Simulation summary

r²SCAN gives vacancy-assisted bismuth migration in cubic Cu (space group Fm-3m, no. 225) (substitutional on the Cu site, paired with V_Cu) a Bader charge of Bi (at the transition state) of 0.19 e, a magnetic moment of Bi (at the transition state) of 0 μB, a relaxation volume (at the transition state) of 13.3 Å³ and a shortest Bi-Cu distance (at the transition state) of 2.60 Å. r²SCAN predicts that vacancy-assisted bismuth migration in cubic IrAl (space group Pm-3m, no. 221) (substitutional on the Ir site, paired with V_Ir) has a Bader charge of Bi (at the transition state) of -0.13 e, a magnetic moment of Bi (at the transition state) of 0 μB, a relaxation volume (at the transition state) of 19.7 Å³, a shortest Bi-Al distance (at the transition state) of 2.72 Å and a shortest Bi-Ir distance (at the transition state) of 2.74 Å. r²SCAN gives Bi on Nb's site in NbN (space group P-6m2) a Bader charge of Bi of 0.89 e, a magnetic moment of Bi of 0 μB, a relaxation volume of 8.6 Å³, a shortest Bi-N distance of 2.42 Å and a shortest Bi-Nb distance of 2.92 Å. r²SCAN gives vacancy-assisted bismuth migration in hexagonal WC (space group P-6m2, no. 187) (substitutional on the W site, paired with V_W) a Bader charge of Bi (in the lowest state) of 1.01 e, a magnetic moment of Bi (in the lowest state) of 0 μB, a relaxation volume (in the lowest state) of 7.1 Å³, a shortest Bi-C distance (in the lowest state) of 2.39 Å and a shortest Bi-W distance (in the lowest state) of 2.96 Å.